| compound | symmetry | case | functional | result |
|---|---|---|---|---|
| Co3Pt intermetallic | I4/mmm, tetragonal | ε_[001] = -1.5%, uniaxial | DFT-PBEsol | energy relative to the unstrained structure 1.591 meV atom⁻¹; applied uniaxial stress (σ > 0 for tension) -2.842 GPa |
| NaZnCdInS4 | P1, triclinic | - | MACE-MPA-0 (machine-learned potential) | volume 25.1 Å³/atom |
| Sc2MnCo3 | P-3m1 | - | DFT-r2SCAN | formation energy -0.26 eV/atom |
| Hg2Zn3S2Se3 | Imm2 | - | Stillinger-Weber (force field) | G_VRH 22.20 GPa; Hill Young's modulus EH 59.87 GPa; Poisson's ratio νH in the Hill approximation 0.348; longitudinal wave velocity of the polycrystalline aggregate 3.881 km s⁻¹; shear sound speed (polycrystalline) 1.872 km s⁻¹; Debye temperature derived from elastic moduli 218.6 K |